Simulation summary

crystal & symmetry & system & functional & remark & result \\
\hline
Ir-Ag-Cu compound Ir$_4$AgCu & #38 & -1.2% axial strain in the [010] direction & MACE-MPA-0 (machine-learned potential) & - & atomic volume 14.5 A^3/atom \\
CuAs$_2$O$_6$ & #2 & - & PBEsol+DMFT & - & long-time d-shell moment in the paramagnet (maximum over sites) 0.835 μ_B; largest instantaneous d-shell magnetic moment 0.931 μ_B \\
Sr-Pt-Ag compound Sr$_2$PtAg & #160 & - & r²SCAN+SOC & - & average DOS within approximately ±0.2 eV of the Fermi level 0.644 states/eV per atom \\
Co-Pd-Ni compound Co$_2$Pd$_2$Ni$_3$ & #8 & shear strain of +1.5% between the [010] and [100] directions & HSE06 & - & magnetization M 1.04 μ_B/atom \\
Sc4S3Te3 & Cm & - & PET-OMat-S+D3(BJ) (machine-learned potential) & - & atomic volume 24.3 A^3/atom \\
Cr2Ir & Fd-3m & +1% biaxial strain in the (001) plane & HSE06 & - & calculated band gap 0.00 eV \\
K2CdZnF6 & Fm-3m & - & optB88-vdW & doubtful: the differences between the cells may be largely numerical noise or rounding & Hill shear modulus 26.52 GPa; E$_{VRH}$ 70.26 GPa; C$_{11}$ 126.8 GPa; C$_{12}$ 36.84 GPa; C$_{44}$ 18.35 GPa \\
Zr$_4$SnS$_7$Se$_3$ & #156 & - & vdW-DF-cx & - & calculated band gap 0.47 eV \\
W$_3$VSe$_8$ (tungsten vanadium selenide) & #187 & +0.8% (10$\bar{1}$0) biaxial strain & r²SCAN+D3(BJ) & - & magnetization M 0.08 μ_B/atom \\
V$_4$C$_2$InSn & #187 & - & r2SCAN & - & atomic volume 13.3 A^3/atom \\
monoclinic copper germanium sulfide & #9 & -3% (100) biaxial strain & r2SCAN & - & CBM effective mass 0.15 m₀ \\
LaScOS2 & P4/nmm & - & PBEsol & - & R(589 nm) 30.28 %; RI at 589 nm 3.433; absorption index k at 589 nm 0.213; RI at 193 nm 2.080; absorption index k at 193 nm 1.562 \\
D0a NbPt$_3$ & - & - & HSE06 & - & calculated band gap 0.00 eV \\
In$_3$Ga$_5$P$_7$Sb & #6 & - & r2SCAN & - & heat of formation -0.35 eV/atom \\
Ni4In & Imma & - & PET-OMat-S (machine-learned potential) & - & bulk elastic modulus 161 GPa \\
Co3AgAl4 & P4/mmm & at 6 GPa & AM05 & - & calculated band gap 0.00 eV \\